{"formula": "BaSi₂", "sg": "P4₃32", "case": "+2% biaxial strain in the (111) plane, other dimensions held", "xc": "r2SCAN", "strain energy [meV atom⁻¹]": 8.813, "direction-averaged in-plane stress σip (positive for tension) [GPa]": 2.626}
{"formula": "KAsF₄", "sg": "C2", "case": "+0.75% biaxial strain in the (001) plane", "xc": "PBEsol", "strain energy [meV atom⁻¹]": 0.166, "direction-averaged in-plane stress σip (positive for tension) [GPa]": 0.201}
{"formula": "AgPdY₂", "sg": "P4/mmm", "case": "+1% biaxial strain in the (110) plane", "xc": "PET-OMat-S (machine-learned potential)", "strain energy [meV atom⁻¹]": 1.646, "direction-averaged in-plane stress σip (positive for tension) [GPa]": 1.109}
{"formula": "BaSe₃", "sg": "P-42₁m", "case": "+3.6% uniaxial strain along [100]", "xc": "PBEsol", "strain energy [meV atom⁻¹]": 3.671, "applied uniaxial stress (σ > 0 for tension) [GPa]": 1.196}